First-principles data

Task: estimate the PBE+D3(BJ) result for rhombohedral Bi1 Sb1 Te3 in R3m (+2.25% [1-100] uniaxial strain).
Answer: strain energy per atom 2.425 meV per atom and axial stress under uniaxial loading (tensile positive) 1.106 GPa

Task: estimate the PET-OMat-S (machine-learned potential) result for ilmenite TiFeO3 (shear strain of +2.25% between the [1-100] and [0001] directions).
Answer: strain energy per atom 0.478 meV per atom and shear stress τ 0.672 GPa

Q: What does DFT (PBEsol) give for hexagonal La2O3 in P-3m1 (-2.4% biaxial strain in the (0001) plane, other dimensions held)?
A: The strain energy per atom is 21.97 meV per atom and the mean biaxial stress (tension positive) is -9.446 GPa.

Task: estimate the SevenNet-0 (machine-learned potential) result for cubic C4 Hf1 Ta3 in Pm-3m (+3% biaxial strain in (111), no Poisson relaxation).
Answer: strain energy per atom 41.82 meV per atom and mean biaxial stress (tension positive) 18.28 GPa

Q: What does DFT (PBE) give for an ultrathin sheet of Bi1 Sb1 Se1 Te2 (biaxially strained in plane by +1.5%)?
A: The strain energy per atom is 3.140 meV per atom and the mean in-plane stress (σ_xx + σ_yy)/2 (negative in compression) is 1.053 N/m.

Task: estimate the PET-OMat-S (machine-learned potential) result for monoclinic Pd1 Pt1 Si2 in P2_1/m (-0.5% [100] uniaxial strain).
Answer: strain energy per atom 0.186 meV per atom and axial stress under uniaxial loading (tensile positive) -0.795 GPa

Task: estimate the SevenNet-l3i5 (machine-learned potential) result for hexagonal Cu1 In2 Ni3 in P-6m2 (biaxially strained by +0.5% in the (0001) plane).
Answer: strain energy per atom 0.536 meV per atom and mean biaxial stress (tension positive) 1.072 GPa

Task: estimate the PET-OMat-S (machine-learned potential) result for orthorhombic ordered Si0.5Sn0.5 in Fmmm (-3.6% biaxial strain in (010), no Poisson relaxation).
Answer: strain energy per atom 31.85 meV per atom and mean biaxial stress (tension positive) -5.249 GPa

Q: What does DFT (PBE) give for ZrMnAuIn in P4mm (+3% biaxial strain in the (110) plane, other dimensions held) (remark: doubtful)?
A: The strain energy per atom is 19.51 meV per atom.

Task: estimate the PET-MAD-S 1.6 (machine-learned potential) result for high quartz (SiO2) (biaxially strained by +2% in the (11-20) plane).
Answer: strain energy per atom 7.079 meV per atom and mean biaxial stress (tension positive) 4.149 GPa

Task: estimate the PET-OMat-S (machine-learned potential) result for Pb4SSe2Te in R3m (+0.5% biaxial strain in the (0001) plane).
Answer: strain energy per atom 0.285 meV per atom and mean biaxial stress (tension positive) 0.287 GPa

Q: What does CHGNet 0.3.0 (machine-learned potential) give for Ni5AgIn6 in Pmmm (+3% shear strain between [100] and [010])?
A: The strain energy per atom is 1.062 meV per atom and the shear stress τ is 0.627 GPa.